First-principles data

* BP [F-43m], Li in an interstitial site at the coherent twin boundary with (111) twin plane, a rotation twin, charge +1, relative to its lowest site in the bulk on the polar fault's lower-energy side: HSE06 on r2SCAN geometries (VASP) (remark: not checked against measurements; uncertain by about 0.005 eV from the potential step across the fault) site energy (0.1 Å from the fault's middle towards the anion face, beside 3 B and 3 P) 0.014 eV
* CdSe [P6_3mc], Li substituting for Cd at the I2 intrinsic stacking fault on (0001), charge -1, relative to its site in the bulk on the polar fault's lower-energy side: HSE06 on r2SCAN geometries (VASP) (remark: not checked against measurements; uncertain by about 0.01 eV from the potential step across the fault) site energy (0.4 Å from the fault's middle towards the cation face, in cubic stacking) 0.021 eV, site energy (3.1 Å from the fault's middle towards the anion face, in cubic stacking) 0.045 eV, site energy (4.0 Å from the fault's middle towards the cation face, in hexagonal stacking) 0.004 eV
* Ag [Fm-3m], substitutional La solute on the Ag site at a coherent (111) twin boundary, relative to its site in the bulk: r2SCAN (VASP) (remark: not checked against measurements) site energy (0.0 Å from the fault's middle, in hexagonal stacking) -0.023 eV, site energy (2.4 Å from the fault's middle, in cubic stacking) -0.024 eV, site energy (4.8 Å from the fault's middle, in cubic stacking) 0.002 eV
* C [Fd-3m], substitutional Al on the C site at the (111) intrinsic stacking fault, charge 0, with its carrier, as in a heavily doped crystal, relative to its site in the bulk: PBEsol on rescaled r2SCAN geometries (VASP) (remark: not checked against measurements) site energy (0.3 Å from the fault's middle, in hexagonal stacking) -0.657 eV, site energy (1.8 Å from the fault's middle, in hexagonal stacking) -0.235 eV
* Au [Fm-3m], H in an interstitial site at the coherent twin boundary with (111) twin plane, relative to its lowest site in the bulk: r2SCAN (VASP) (remark: not checked against measurements) site energy (0.0 Å from the fault's middle, beside 3 Au) -0.008 eV, site energy (1.8 Å from the fault's middle, beside 4 Au) -0.030 eV, site energy (3.0 Å from the fault's middle, beside 4 Au) -0.013 eV, site energy (4.2 Å from the fault's middle, beside 4 Au) -0.001 eV, site energy (7.8 Å from the fault's middle, beside 4 Au) 0.001 eV
* BAs [F-43m], substitutional Ca solute on the B site at a coherent (111) twin boundary, a rotation twin, charge -1, relative to its site in the bulk on the polar fault's lower-energy side: PBEsol on rescaled r2SCAN geometries (VASP) (remark: not checked against measurements; a lower structure may be missing; uncertain by about 0.005 eV from the potential step across the fault) site energy (1.1 Å from the fault's middle towards the anion face, in hexagonal stacking) -0.108 eV, site energy (1.7 Å from the fault's middle towards the cation face, in cubic stacking) -0.514 eV